rev-vdW-DF2 gives the indium gallium sulfide InGaS$_2$ (space group No. 140) a volumetric mass density of 4.45 g cm⁻³ and a DOS at the Fermi level of 0.077 per eV per atom.
r2SCAN meta-GGA gives VMoO$_6$H (space group No. 1) a volumetric mass density of 3.95 g cm⁻³, an E$_{hull}$ (compound itself excluded from the hull) of 32 meV atom⁻¹ and an E$_{coh}$ of 5.32 eV per atom.
r2SCAN meta-GGA gives the lithium lead antimonide LiPbSb$_2$ (space group No. 164) a volumetric mass density of 7.17 g cm⁻³, an E$_{hull}$ (compound itself excluded from the hull) of 154 meV atom⁻¹, an E$_{coh}$ of 2.50 eV per atom and a DOS at the Fermi level of 0.44 per eV per atom.
r2SCAN+rVV10 predicts that the zinc antimonide ZnSb$_2$ (space group No. 98) has a volumetric mass density of 6.27 g cm⁻³, an E$_{hull}$ (compound itself excluded from the hull) of 77 meV atom⁻¹, an E$_{coh}$ of 2.40 eV per atom and a DOS at the Fermi level of 0.02 per eV per atom.
r2SCAN meta-GGA gives the barium platinum antimonide BaPt$_4$Sb$_{12}$ (space group No. 204) a volumetric mass density of 8.87 g cm⁻³, an E$_{hull}$ (compound itself excluded from the hull) of 127 meV atom⁻¹, an E$_{coh}$ of 3.66 eV per atom and a DOS at the Fermi level of 0.76 per eV per atom.
r2SCAN+rVV10 predicts that the zirconium ruthenium antimonide Zr$_5$RuSb$_2$ (space group No. 140) has a volumetric mass density of 7.74 g cm⁻³, an E$_{hull}$ (compound itself excluded from the hull) of 78 meV atom⁻¹, an E$_{coh}$ of 5.95 eV per atom and a DOS at the Fermi level of 0.96 per eV per atom.
r2SCAN+rVV10 predicts that SiS2-type beryllium dichloride has a volumetric mass density of 2.04 g cm⁻³ and an E$_{coh}$ of 3.86 eV per atom. Experimentally, BeCl2 (Ibam) has a density of 1.899 g/cm³ (α' (metastable, orthorhombic body-centred, SiS2 type)). Experimentally, BeCl2 (phase not stated) has a cohesive energy of 258.9 kcal/mol.
r2SCAN meta-GGA predicts that Sn$_2$Na$_2$Ge$_2$O$_7$ (space group No. 150) has a volumetric mass density of 4.55 g cm⁻³ and an E$_{coh}$ of 4.56 eV per atom.
r2SCAN+D4 predicts that BC$_2$N (space group No. 17) has a volumetric mass density of 3.48 g cm⁻³ and an E$_{hull}$ (compound itself excluded from the hull) of 526 meV atom⁻¹.
r2SCAN+rVV10 predicts that cesium strontium bromide (space group No. 62) has a volumetric mass density of 3.84 g cm⁻³, an E$_{hull}$ (compound itself excluded from the hull) of 19 meV atom⁻¹ and an E$_{coh}$ of 3.72 eV per atom.
r2SCAN meta-GGA predicts that rhombohedral strontium monouranate has a volumetric mass density of 7.86 g cm⁻³, an E$_{hull}$ (compound itself excluded from the hull) of -64 meV atom⁻¹ and an E$_{coh}$ of 6.55 eV per atom.
optB86b-vdW gives the tantalum telluride Ta$_2$Te (space group No. 129) a volumetric mass density of 12.58 g cm⁻³, an E$_{hull}$ (compound itself excluded from the hull) of -5 meV atom⁻¹ and a DOS at the Fermi level of 0.81 per eV per atom.